Calculated properties

[r²SCAN] BiMnS2Cl (space group Pnma): C11 = 68.6 GPa, C12 = 30.4 GPa, C13 = 24.5 GPa, C22 = 92.8 GPa, C23 = 26.0 GPa, C33 = 57.3 GPa
[r²SCAN] Al₂CuAgO₄ (space group P-6m2): K0 = 181 GPa
[r²SCAN] ScO (space group Pmmn): visible transmittance T_vis at a film thickness of 10 nm = 68 %, width of the hyperbolic region = 0.19 eV, mean imaginary dielectric constant ε₂ due to interband transitions at wavelengths of 800 to 2500 nm = 8.2
[r²SCAN] NpCe₂La₃N₆ (space group C2/m): net magnetization = 0.00 Bohr magnetons per atom
[r²SCAN] Al₂Co₉V (space group P4/mmm): imaginary dielectric function ε2 (interband only) at 0.5 eV = 55, imaginary dielectric function ε2 (interband only) at 0.75 eV = 61, imaginary dielectric function ε2 (interband only) at 1 eV = 53, imaginary dielectric function ε2 (interband only) at 1.25 eV = 52, imaginary dielectric function ε2 (interband only) at 1.5 eV = 40, imaginary dielectric function ε2 (interband only) at 2 eV = 24
[r2SCAN+rVV10] Tb₄Sb₃ (space group I-43d): Drude plasma frequency = 2.42 eV, root mean square (RMS) electron velocity on the Fermi surface = 2.58 ×10⁵ m/s, electrical resistivity times electron MFP = 22.8 ×10⁻¹⁶ Ω m²
[r²SCAN] SnZnLi₂ (space group Fm-3m): Zn 3d PDOS per atom integrated over occupied states = 10, zinc 3d band centre (filled states only, Fermi level at zero) = -7.46 eV, Sn 5s PDOS per atom integrated over occupied states = 1.6, tin 5s band centre (filled states only, Fermi level at zero) = -7.34 eV, Sn 5p PDOS per atom integrated over occupied states = 3.9, tin 5p band centre (filled states only, Fermi level at zero) = -2.29 eV
[r2SCAN+rVV10] CrPS₃ (space group Pnma): Cr 3d PDOS per atom integrated over occupied states = 4.8, occupied Cr 3d band centre relative to the VBM = -2.14 eV, P 3p PDOS per atom integrated over occupied states = 2.8, S 3p PDOS per atom integrated over occupied states = 4.5, occupied S 3p band centre relative to the VBM = -3.41 eV
[r2SCAN+rVV10] Eu₄OI₆ (space group P6₃mc): net magnetization = 2.55 Bohr magnetons per atom
[r²SCAN] RbC₃O₃ (space group C2/m): ΔEf = -1.01 eV atom⁻¹
[r²SCAN] ZnGaAl6 (space group P4/mmm): ΔEf = 0.05 eV atom⁻¹
[HSE06] TcRa₂F₈ (space group C2/m): calculated lowest direct bandgap = 5.44 eV
[r2SCAN+rVV10] SrZn2Bi2 (space group I4/mmm): Zn quadrupolar coupling constant CQ (absolute value) = 16.9 MHz, highest nuclear quadrupole resonance frequency of zinc = 5.06 MHz, principal EFG component Vzz at the Bi site = -52.6 ×10²¹ V/m², ηQ(Bi) = 0.00, Bi quadrupolar coupling constant CQ (absolute value) = 536 MHz, highest nuclear quadrupole resonance frequency of bismuth = 89.4 MHz
[r²SCAN] Ba2Au6AlSi (space group Immm): imaginary dielectric function ε2 (interband only) at 0.5 eV = 61, imaginary dielectric function ε2 (interband only) at 0.75 eV = 46, imaginary dielectric function ε2 (interband only) at 1 eV = 27, imaginary dielectric function ε2 (interband only) at 1.25 eV = 14, imaginary dielectric function ε2 (interband only) at 1.5 eV = 12, imaginary dielectric function ε2 (interband only) at 2 eV = 11
[r²SCAN] BiPt₂Sc₂ (space group P4/mbm): mean Bader atomic volume of scandium = 10.7 Å3, mean Bader atomic volume of platinum = 25.3 Å3, mean Bader atomic volume of bismuth = 27.3 Å3
[r²SCAN] Hf3Zr3AlBi2 (space group P-62m): lightness (L*) = 78, CIE a* = -2, b* = 11, CIELAB chroma = 11
[r2SCAN+rVV10] C11H24BrNO2 (space group P-1): atomic volume = 8.4 Å^3/atom
[r2SCAN+rVV10] BiCuHf (space group Pmma): Drude plasma frequency = 3.76 eV, root mean square (RMS) electron velocity on the Fermi surface = 4.92 ×10⁵ m/s, electrical resistivity times electron MFP = 20.6 ×10⁻¹⁶ Ω m², minimum plasma energy ħω_p = 1.05 eV, maximum plasma energy ħω_p = 5.95 eV, best-axis ρλ = 9.02 ×10⁻¹⁶ Ω m²
[r²SCAN] PdRe₃ (space group P6₃/mmc): density of states at the Fermi level with spin-orbit coupling = 0.37 per eV per atom
[r2SCAN with spin–orbit coupling] KCa2ReN4 (space group Pmn21): bandgap (r2SCAN, SOC included) = 3.21 eV
[r2SCAN+rVV10] V₅IrTe₁₂ (space group Cm): net magnetization = 0.35 Bohr magnetons per atom
[r2SCAN+rVV10] Y2PtTe (space group R-3m): real relative permittivity (n² − k²) at 633 nm = -0.08, imaginary part of the dielectric function at 633 nm = 4.6
[r²SCAN] Ni2ZnSi (space group Fm-3m): minimum nickel–silicon bond distance d_min = 2.44 Å, minimum nickel–zinc bond distance d_min = 2.44 Å
[r2SCAN+rVV10 shifted to the HSE06 gap] AgTe (space group Pnma): calculated absorption onset relative to the band gap = 0.11 eV, photon energy at which the direct absorption coefficient reaches 10 μm⁻¹ = 1.34 eV, α at 589 nm (direct transitions only) = 67 per μm, photovoltaic efficiency limit of a 0.5 μm film from direct optical transitions = 25.3 %